Calculated properties

1. Rb2LaNdS4 (No. 10): HSE06 (remark: 4f levels left out) theoretical minimum direct band gap 3.29 eV
2. La2CuAg3 (Fmmm): r²SCAN unscreened plasma frequency 4.40 eV, √⟨v_F²⟩ 5.22 ×10⁵ m/s, resistivity–mean free path product (ρλ) 14.2 ×10⁻¹⁶ Ω m², smallest intraband plasma frequency 3.57 eV, max. plasma freq. 4.83 eV, resistivity–mean free path product along the best axis 12.0 ×10⁻¹⁶ Ω m²
3. Mg4Zn3 (No. 176): r²SCAN interband contribution to ε2 at 0.5 eV 99, interband contribution to ε2 at 0.75 eV 86, interband contribution to ε2 at 1 eV 81, interband contribution to ε2 at 1.25 eV 80, interband contribution to ε2 at 1.5 eV 52, interband contribution to ε2 at 2 eV 25
4. Fe2Ni5Cu (No. 139): r²SCAN free-carrier plasma energy without interband screening 6.36 eV, ħω of the lowest plasmon 11.33 eV, localised surface plasmon Q factor (−ε1/ε2) for 633 nm light 0.30, fraction of incident sunlight absorbed by an opaque specimen 32 %, luminous transmittance of a 10 nm thick film 16 %, width of the photon-energy range with hyperbolic dispersion 0.00 eV
5. Ra4TeSe3 (Pmmm): r2SCAN+rVV10 theoretical band gap 2.3 eV
6. Mn2Sn3O8 (No. 12): r2SCAN+U Mn spin moment magnitude (with SOC) 4.14 Bohr magnetons
7. ScHf2Zr4Ti (No. 123): r²SCAN formation energy per atom 0.1 eV/atom
8. Tl2ZnI4 (No. 4): r2SCAN+rVV10 avg. Bader vol. (Tl) 32.7 Å^3, avg. Bader vol. (Zn) 15.0 Å^3, avg. Bader vol. (I) 47.7 Å^3
9. Ti5NiIr4 (No. 123): r²SCAN interband contribution to ε2 at 0.5 eV 59, interband contribution to ε2 at 0.75 eV 27, interband contribution to ε2 at 1 eV 13, interband contribution to ε2 at 1.25 eV 16, interband contribution to ε2 at 1.5 eV 20, interband contribution to ε2 at 2 eV 22
10. Li2BaHfS4 (No. 121): r²SCAN formation energy per atom -1.8 eV/atom
11. PtBe5 (No. 216): r²SCAN formation energy per atom -0.5 eV/atom
12. Cu5PS4Cl2 (No. 38): r²SCAN number of electrons in occupied 3d states per Cu atom 9.8, normalized first moment of the occupied Cu 3d projected density of states about the VBM -1.67 eV, number of electrons in occupied 3p states per P atom 2.9, number of electrons in occupied 3p states per S atom 4.6, normalized first moment of the occupied S 3p projected density of states about the VBM -4.72 eV, number of electrons in occupied 3p states per Cl atom 5.6
13. SrYPt4 (No. 216): r²SCAN electric field gradient (EFG) Vzz at strontium nuclei 0.00 ×10²¹ V/m², electric field gradient (EFG) Vzz at yttrium nuclei 0.00 ×10²¹ V/m²
14. C2H6AlCl3Se (No. 57): r2SCAN+rVV10 theoretical minimum direct band gap 5.26 eV
15. Sr3RhO6 (No. 148): r²SCAN C15 5.7 GPa
16. NdGa6 (No. 125): r²SCAN number of electrons in occupied 5d states per Nd atom 2.3, mean energy of the filled neodymium 5d states measured from the Fermi level -2.52 eV, number of electrons in occupied 4s states per Ga atom 1.0, mean energy of the filled gallium 4s states measured from the Fermi level -6.68 eV, number of electrons in occupied 4p states per Ga atom 2.0, mean energy of the filled gallium 4p states measured from the Fermi level -3.75 eV